We ran r²SCAN on interstitial Co (Co_i) diffusion in hexagonal La2O3 (q=+1, unpaired electrons: 2) and found that its migration barrier in the (0 0 1) plane is 0.95 eV and its upper-bound estimate of the three-dimensional migration energy barrier is 1.33 eV. When Zr on Bi's site in Bi2Se3 (space group C2/m) (site 4i at 0.23 0 0.7) is calculated with r²SCAN+rVV10 with HSE06 band edges, the (1+/0) CTL above the VBM is 0.84 eV and the (1+/0) CTL below the CBM is 0.00 eV. When interstitial H in AgHg2BS4 (space group Pmn21) is calculated with r²SCAN with HSE06 band edges, the (1+/1-) CTL above the VBM is 1.51 eV and the (1+/1-) CTL below the CBM is 0.13 eV. We ran r²SCAN with HSE06 band edges on N_Se in Cu2HgSnSeS3 (space group Cm) and found that its (0/1-) CTL above the VBM is 0.05 eV and its (0/1-) CTL below the CBM is 0.57 eV.